Simulation summary

DFT-LDA run on ZrO2:(Sc,H) in the polar Pca2₁ phase, 6.25% cation-site Sc and 3.12% anion-site H, stress-free, one quasi-random Zr30Sc2O62H2 cell, uniform polarization reversal through the tetragonal structure (remark: not checked against measurements) finished: switching barrier E_b = 35.7 meV per formula unit, relative energy of the reversed state (initial state = 0, dopants not redistributed) = 6.0 meV per formula unit, c-axis spontaneous polarization, half the polarization change on switching = 53.5 μC cm⁻²
HSE06 on r²SCAN+rVV10 geometries run on polar orthorhombic (Pca21) HfO2 with Sc on 3.12% of the cation sites and V on 3.12% of the cation sites, stress-free, one quasi-random Hf30ScVO64 cell, lowest unconstrained path found for polarization reversal in 32 formula units (remark: not checked against measurements) finished: switching barrier E_b = 43.4 meV per formula unit
r2SCAN meta-GGA run on ZrO2:(Ta,N) in the polar Pca2₁ phase, 6.25% cation-site Ta and 3.12% anion-site N, stress-free, one quasi-random Zr30Ta2O62N2 cell, lowest unconstrained path found for polarization reversal in 32 formula units (remark: not checked against measurements) finished: switching barrier E_b = 40.1 meV per formula unit
DFT-LDA run on wurtzite AlN doped with 4.17% Nd on the cation sites, stress-free, one quasi-random Al46Nd2N48 cell, uniform polarization reversal through the layered hexagonal structure (remark: not checked against measurements) finished: switching barrier E_b = 212.4 meV per formula unit, relative energy of the reversed state (initial state = 0, dopants not redistributed) = 0.0 meV per formula unit, c-axis spontaneous polarization, half the polarization change on switching = 132.6 μC cm⁻²
DFT-LDA run on polar orthorhombic (Pca21) HfO2 with N on 3.12% of the anion sites and compensating vacancies on 1.56% of the O sites, (111) film at +2% biaxial strain, Hf32O61N2 cell, lowest unconstrained path found for polarization reversal in 32 formula units (remark: not checked against measurements) finished: switching barrier E_b = 35.9 meV per formula unit
DFT-LDA run on wurtzite Al0.67Sc0.33N with Y on 16.7% of the cation sites, (0001) film at -2% biaxial strain, one quasi-random Al24Sc16Y8N48 cell, lowest unconstrained path found for polarization reversal in 48 formula units (remark: not checked against measurements) finished: switching barrier E_b = 53.3 meV per formula unit
HSE06 on r²SCAN+rVV10 geometries run on polar Pca2₁ phase of ZrO2 with 3.12 cat.% Mg and 3.12 cat.% Mo, stress-free, one quasi-random Zr30MgMoO64 cell, uniform polarization reversal with the polar and spacer layers swapping roles (remark: not checked against measurements; the band's highest image may be no saddle; may be too low, as this method's own top may lie elsewhere; another path to the same state is lower) finished: switching barrier E_b = 19.8 meV per formula unit
DFT-LDA run on polar o-Hf0.5Zr0.5O2 with 3.12% of the cations replaced by Zn and 1.56% of the O sites left vacant as compensation, (001) film at 0% biaxial strain, one quasi-random Zr16Hf15ZnO63 cell, lowest unconstrained path found for polarization reversal in 32 formula units (remark: not checked against measurements; the path passes a structure below both polar states) finished: switching barrier E_b = 34.6 meV per formula unit